Zr2PN [P63/mmc, hexagonal]
functional: r2SCAN
atomic volume: 15.2 Å3/atom